Simulation summary

Within LAK with a full core hole on r²SCAN geometries, an O atom (of a hydroxyl; neighbours Ga at 1.96 Å (which has 5 O), Zn at 2.00 Å (4 O); H at 0.976 Å; 0.98 Å from the defect) at interstitial H (charge +1; as a hydroxyl; nearest metals Ga at 2.4 Å, Zn at 2.6 Å, Zn at 2.6 Å, Ga at 2.8 Å and Zn at 3.1 Å) in a-InGaZnO (In:Ga:Zn = 1:3:6) (1 eV smearing, energy calibration from the experimental ZnO peak position) (remark: not checked against measurements; a learned potential made the glass) is found to have an O K-edge σ_abs at peak 1 of 3 of 1.29 Mb, an O K-edge XAS intensity at the top of peak 2 of 3 (as a cross section) of 1.24 Mb and an O K-edge XANES intensity at the top of peak 3 of 3 (as a cross section) of 0.51 Mb.
Sr(In) in Al3InAs4 in P-43m, no. 215 (ordered alloy) was studied in r²SCAN with HSE06 band edges + a polaron self-interaction correction (remark: may be too deep; this method missed its lab check), where its trap level Et − Ev (0/-) equals 0.63 eV and its trap depth Ec − Et (0/-) equals 1.52 eV.
Within r²SCAN+rVV10, the band of the antisymmetric N-H stretch of weakly hydrogen-bonded NH2 bonded to Hf and Si (one mode per cell) at the reacting site before the step N-HfCl3* + N2H4 → N-HfCl2(NHNH2)* + HCl (earlier: HfCl4 binds at N-H and loses Cl as HCl) on β-Si3N4(0001) functionalized with NH2 at 6.0/nm² and NH at 6.0/nm² (cell area 1.5 nm²) (remark: such values missed their lab check in r2SCAN+rVV10) is found to have a harmonic vibrational frequency of 3559 cm⁻¹ and a harmonic frequency ω of the deuterated analog (D for H) of 2623 cm⁻¹.
The 42 In atoms in a-InGaZnO (In:Ga:Zn = 3:1:1) (defect-free quenched configuration #8) was studied in LAK on r²SCAN geometries (remark: such values missed their lab check, which had only other elements; a learned potential made the glass), where its mean absolute ¹¹⁵In quadrupolar coupling constant C_Q over all sites equals 190 MHz, its site-averaged magnitude of the ¹¹⁵In NMR quadrupolar coupling C_Q (21 sites with 5 O in the first coordination shell) equals 199 MHz and its site-averaged magnitude of the ¹¹⁵In NMR quadrupolar coupling C_Q (19 sites with 6 O in the first coordination shell) equals 188 MHz.
Within r²SCAN+rVV10, the band of the bend of OH bonded to two Hf (the higher in wavenumber of 2 such; 3 modes per cell) at the reacting site before the step O-H* + TiCl4 → O-TiCl3* + HCl on hydroxylated m-HfO2(-111) with 2.3 terminal and 2.3 bridging OH groups per nm² (cell area 1.3 nm²) (remark: not checked against measurements) is found to have a surface-normal component of the infrared intensity per cell of 3.8 km/mol.
Within r²SCAN-D4//ωB97X-D3(BJ), the gas-phase reaction CoCp2 + Si(OCH3)(OSiH3)3 → Co(CH3O)Cp + Si(OSiH3)3(cyclo[CHCHCHCHCH]) (second reactant: a molecular model of a methoxy group; surface modeled: silica) (remark: not checked against measurements; another of the model's groups binds in the highest saddle, which may lie too low; spin-contaminated) is found to have a H(TS) − H(separated reactants) at 298 K, doublet path, step 1 of 2 of 138.0 kJ mol⁻¹.
Within r2SCAN meta-GGA, Ti solute in MoC in P-6m2, no. 187 (element-rich limits at μi = μi(pure element) or where a vacancy formation energy reaches zero, other compounds neglected) (remark: this method missed its lab check) is found to have a Q (V_Mo mechanism, equilibrium, Mo-rich, from the most stable site) of 8.68 eV and an equilibrium activation energy for diffusion by the Mo vacancy mechanism, relative to its most stable site (C-rich limit) of 8.25 eV.
The reaction Zr-O-H* + SiH3(NiPr2) → Zr-O-SiH3* + HNiPr2 (next cycle's ligand exchange; following O-H* + ZrCl4 → O-ZrCl3* + HCl and then O-ZrCl3* + H2O → O-ZrCl2(OH)* + HCl and then O-ZrCl2(OH)* + H2O → O-ZrCl(OH)2* + HCl and then O-ZrCl(OH)2* + H2O → O-Zr(OH)3* + HCl; the grafted Zr is bonded to one O and one OH of the surface) on (101) face of α-cristobalite (SiO2) bearing 4.9 single silanols (≡Si–OH) per square nanometre (1.63 nm² supercell) was studied in r²SCAN+rVV10, where its length of the new silicon–oxygen bond in the reaction product equals 1.65 Å and its length of the new hydrogen–oxygen bond in the reaction product equals 0.97 Å.
Au(In) in Al7InN8 in Cm, no. 8 (atomically ordered alloy, each species in equilibrium with its pure elemental phase) was studied in HSE06 hybrid DFT (remark: not checked against measurements), where its ΔHf (EF = E_VBM + Eg/2) equals 4.80 eV, its thermodynamically stable charge state at EF = E_VBM + Eg/2 equals -1 e, its formation energy at the VBM for charge state +1 equals 3.83 eV, its formation energy at the VBM for charge state 0 equals 5.07 eV, its formation energy at the VBM for charge state -1 equals 7.07 eV and its formation energy at the VBM for charge state -2 equals 9.75 eV.
Within LAK on r²SCAN geometries, an O atom (bonded to 1 Ga and 2 Zn at 1.85 to 2.02 Å) in amorphous Ga-Zn oxide (Ga:Zn = 1:1) (defect-free, quenched sample 5) (remark: such values missed their lab check; a learned potential made the glass) is found to have an electric quadrupole coupling constant C_Q of the O-17 nucleus of 2.63 MHz.
CH3OH(ad) → CH2OH(ad) + H(ad) on Cp/Ru(0001) (Cp precoverage 1.3 × 10¹⁴ cm⁻²) (surface cell area 1.59 nm²) was studied in harmonic transition-state theory on optB88-vdW//rev-vdW-DF2 (remark: the same calculation in rev-vdW-DF2 missed its lab check on clean surfaces' barriers; any barrier to entering the layer is left out), where its decadic logarithm of the reactive sticking coefficient at 300 °C in the absence of blocking by the layer equals -4.1.
a near-interface Mo vacancy in the amorphous HfO2/monolayer MoS2 stack (3.1 Å into the monolayer MoS2 from interface 2, at a site bonded to 6 S, Fermi level at the VBM of monolayer MoS2, against bcc Mo) was studied in HSE06+D3(BJ) (remark: one site in one model; the carrier is trapped on other atoms nearby; not converged with the cell's size; a hybrid's energy for a metal is a doubtful reference; not checked against measurements), where its defect formation energy in charge state +1 equals 6.72 eV, its defect formation energy in charge state -2 equals 10.34 eV and its defect formation energy in charge state -3 equals 12.49 eV.